DFT results

L12 Mn3Ir(110) slab / r2SCAN / surface formation energy: 2.18 J m⁻²
RuRh2 (space group I4/mmm) / Meep, on r²SCAN / dense-line contrast of the mask: 92.5 % / mask's best-focus shift between two pitches: 16.2 nm
Ca3Al (space group Pnma, orthorhombic) / r2SCAN (remark: the magnetic order is undecided) / total magnetic moment per atom: 0.24 μ_B/atom
Ca3Ag3SiP2 (space group P-62m, hexagonal) / r2SCAN / shear modulus: 42 GPa / Young's modulus: 105 GPa
Li8Cd3 (space group R-3m) / phonons alone in r²SCAN, at 300 K / electron mean free path λ at 300 K (r2SCAN, with any SOC correction): 6.1 nm / phonon contribution to the electrical resistivity at 300 K at the r2SCAN level, with any spin-orbit coupling (SOC) correction included: 20.00 μΩ cm
Tm3Al5O12 (space group Ia-3d, cubic) / a fit to the RPA's screening (on r²SCAN's bands) / screening wavenumber: 1.43 Å⁻¹
RaTiO3 (space group Amm2, orthorhombic) / r²SCAN with independent particles and HSE06's gap, where absorption reaches 1 per μm (remark: by direct transitions alone, 0.49 eV above the indirect gap) / photon energy at which the absorption coefficient reaches 1 μm⁻¹: 4.65 eV
Sr2Si3 (space group Cmcm, orthorhombic) / r²SCAN, from the Fermi surface / direction-averaged plasma frequency: 3.35 eV
Sr2InGe (space group P2_1/m, monoclinic) / phonons alone in r²SCAN, at 300 K / electron MFP at 300 K from r²SCAN: 4.9 nm
SrLaCuGaO5 (space group Cc, monoclinic) / r²SCAN+rVV10 / calculated band gap: 0.68 eV
Ga3VO7(11-20) slab (space group R3m, rhombohedral) / r2SCAN / surface formation energy: 1.56 J m⁻²
In2BiAs (space group I-42d, tetragonal) / r²SCAN, intrinsic part, bands filled at 300 K / σ_SH (r2SCAN, spin ∥ spin current): 40 ħ/e S/cm / spin Hall conductivity σ_SH from the r2SCAN meta-GGA: 32 ħ/e S/cm
AgCuZnSnTe4 (space group I-4) / HSE06 / calculated minimum direct band gap: 0.63 eV
GdCdSn (space group P6_3/mmc, hexagonal) / r2SCAN / total magnetic moment per atom: 0.00 μ_B/atom
Zn2SiTe4 (space group I-42m, tetragonal) / DD-RSH-CAM with spin-orbit coupling / calculated DD-RSH-CAM minimum direct gap minus fundamental gap: 0.57 eV
CaGeTe2 (space group Pm) / r²SCAN+rVV10, quasi-harmonic to first order / constant-volume thermal pressure coefficient at 300 K from the r2SCAN functional: 1.23 MPa/K / r2SCAN Grüneisen parameter γ at 300 K: 0.94
AgMg2InS4 (space group Pmn2_1, orthorhombic) / r²SCAN+rVV10 / shear modulus: 17 GPa / Young's modulus: 46 GPa
Ni2SiO4 (space group Pnma) / Boltzmann equation in r²SCAN+U (remark: without scattering by spins) / r2SCAN+U Boltzmann-transport phonon thermal conductivity anisotropy factor (highest/lowest direction) at T = 300 K: 1.79 / smallest principal value of the lattice thermal conductivity tensor at 300 K from the Boltzmann transport equation with r²SCAN+U: 8.70 W m-1 K-1 / orientation-averaged phonon thermal conductivity at T = 300 K from r²SCAN+U Boltzmann transport calculations: 12.43 W m-1 K-1
orthorhombic MgGeN2, temperature: 300 / Boltzmann equation in PET-MAD, on a structure that the potential relaxed and DFT didn't / proportion of lattice thermal conductivity due to interband phonon tunnelling at 300 K (Boltzmann transport, machine-learned interatomic potential): 0.40 % / τ_4ph⁻¹/τ_tot⁻¹ for heat-carrying phonons at T = 300 K (machine-learned potential, Boltzmann equation): 1.9 % / phonon mean free path at 50% cumulative lattice thermal conductivity at 300 K (BTE, machine-learning potential): 244.6 nm / a-axis lattice thermal conductivity at 300 K (BTE, machine-learned potential): 61.88 W m-1 K-1 / lattice thermal conductivity along the b axis at 300 K from the Boltzmann transport equation with a machine-learning potential: 60.30 W m-1 K-1 / κ_L along c at 300 K (MLIP-BTE): 67.98 W m-1 K-1
Rb2TcBr6 (space group Fm-3m, cubic) / r²SCAN+rVV10 / V/N: 31.3 A^3/atom
2H-AgCoO2, temperature: 300, mass of: Co, mass: 27.0 / Boltzmann equation in r²SCAN, with Co's mass set to 27 / coherence fraction κ_C/(κ_P + κ_C) at 300 K from r2SCAN BTE calculations with one element's mass modified: 0.13 % / Γ_4ph/Γ_total of heat-carrying phonons at 300 K (r2SCAN, BTE, mass of one element changed): 9.8 % / mean free path above which phonons carry half of the heat at 300 K (Boltzmann transport equation, r²SCAN, altered mass for one element): 100.1 nm / lattice thermal conductivity along the a axis at 300 K from the Boltzmann transport equation in r2SCAN with the atomic mass of one element changed: 105.34 W m-1 K-1 / phonon thermal conductivity along the b axis at T = 300 K from r²SCAN Boltzmann transport calculations with the mass of one atomic species modified: 105.34 W m-1 K-1 / lattice thermal conductivity along the c axis at 300 K (BTE, r2SCAN, one element's mass modified): 39.90 W m-1 K-1
MnPtAl(0001) slab (space group P6_3/mmc, hexagonal) / r2SCAN / surface formation energy: 1.45 J m⁻²
LaBiO2I2 (space group P4mm, tetragonal) / r2SCAN / electronic dielectric permittivity ε_el (r2SCAN meta-GGA): 5.50
ThCr2Si2-type ScCo2Si2(001) slab, spin polarization neglected / r2SCAN / work function φ: 3.26 eV
La3AlSe6 (space group Cmc2_1, orthorhombic) / HSE06+D3 / formation energy per atom: -1.99 eV per atom
Gd2Si2O7 (space group P21/c) / HSE06 / calculated band gap: 6.43 eV
Fe3Ir5(021) slab (space group Cmmm, orthorhombic) / r2SCAN / surface formation energy: 2.79 J m⁻²
MgIr2 (space group Cmcm, orthorhombic) / r²SCAN+rVV10 / density ρ: 15.55 g/cc / signed distance to the hull of all other phases (positive above): 190 meV/atom / energy of cohesion: 5.77 eV per atom / Fermi-level density of states: 0.95 per eV per atom
As2Se2S (space group C2/m, monoclinic) / AMSET without the carriers' screening of phonons (r²SCAN's bands fitted to HSE06's, with spin-orbit coupling) / p-type carrier mobility at 300 K computed with AMSET: 33 cm² V⁻¹ s⁻¹ / (S²σ)_max for hole doping (AMSET, T = 300 K): 7.1 μW/(cm K²) / p-type Seebeck coefficient S (10¹⁹ cm⁻³, 300 K, AMSET): 296 uV/K / peak p-type ZT at 300 K with an assumed lattice thermal conductivity: 0.17 / second-best-axis μ_p at 300 K computed with AMSET: 23 cm² V⁻¹ s⁻¹ / Fröhlich scattering rate for holes in the pristine material at 300 K: 91.7 per ps
Ca6TeS5 (space group C2/m, monoclinic) / HSE06 / V/N: 24.6 A^3/atom
Li4Ti2O5(110) slab (space group Cmmm, orthorhombic) / r2SCAN / work function φ: 2.69 eV
NaAu3O4 (space group Pm-3n, cubic) / r2SCAN / formation energy per atom: -0.48 eV per atom